Simulation summary

SOGGA predicts that intermetallic Mo2Ni (I4/mcm, tetragonal) (ε_biax = +0.8% in the (001) plane) has a density of states within about 0.2 eV of the Fermi level of 1.047 states/eV per atom, an energy relative to the unstrained cell of 2.193 meV/atom and a mean in-plane stress, positive in tension of 3.435 GPa. GGA-PBEsol predicts that Fe3Co4Si (iron cobalt silicide) (I4/mmm, tetragonal) has a volume of 11 Å³ per atom. r²SCAN gives Ta2VSiC4 (P3m1) a formation energy of -0.1 eV per atom. SCAN+rVV10 predicts that Y2PdZnO6 (R-3) has a volume of 11 Å³ per atom. GGA-PBEsol gives InAlPAs (Pmm2, orthorhombic) ([001] axis strained by +3%, remaining dimensions unchanged) (remark: without LO-TO splitting) a highest zone-center phonon of 380 cm⁻¹. PBEsol+D3 gives chalcopyrite CuAlTe2 (-2.25% uniaxial strain parallel to [001]) an electron effective mass of 0.10 electron masses. PET-OMAD-S (machine-learned potential) gives Sc2CuGe3 (scandium copper germanide) (P-6m2, hexagonal) a lowest optical phonon at the zone centre (negative if imaginary) of -51.60 cm⁻¹. rev-vdW-DF2 predicts that ZrTi2SnS8 (P2) (on the lattice of ZrTi2SnSe8) (remark: doubtful: the gap is so narrow that the bands may be crossed or inverted) has a calculated band gap of 0.0 eV. DFT-LDA gives Na2TlNbO4 (I-42m) (+1% biaxial strain in the (110) plane) an electron effective mass of 0.62 electron masses. optPBE-vdW predicts that Hg2CdSTe2 (I-4m2, tetragonal) has an elastic constant C44 of 12.40 GPa, a Poisson's ratio (Hill average) of 0.376, a longitudinal speed of sound in a polycrystal of 2.791 km/s, a transverse speed of sound in a polycrystal of 1.246 km/s and an elastic Debye temperature of 129.6 K. PET-OMAD-S (machine-learned potential) gives intermetallic NbWCu2Al4 (C2, monoclinic) a formation energy of -0.1 eV per atom. PBEsol+SOC gives Fe6ZrGe4 (R-3m) (spins parallel) a density of states within about 0.4 eV of the Fermi level of 1.073 states/eV per atom, a largest spin moment on one atom of 1.744 μB and a largest orbital moment on one atom, in size of 0.052 μB.